First-principles data

rhombohedral GaSbSTe$_2$ (R3m) | PBE+D3(BJ) | mass density 6.125 g/cm3 | mean nearest-neighbour distance 2.794 angstrom | lattice parameter a 4.002 angstrom | cell length c 28.08 angstrom | ⟨d⟩ from the Ga site to its 6 NNs 2.737 angstrom
Ge3Si3N8 (C2) | MACE-MPA-0 (machine-learned potential) | atomic volume 10.7 Å³/atom